m-HfO2, In_Hf-V_O, charge -2, spin 1/2, on the O site with 3 Hf at a mean 2.08 Å, about C1 symmetry, nucleus: O with 4 Hf at 2.13 to 2.26 Å, 2.2 Å from the atom with the most spin by r2SCAN on HSE06 geometries → ¹⁷O NQCC -0.32 MHz, Voronoi spin population of the atom 0.075 electrons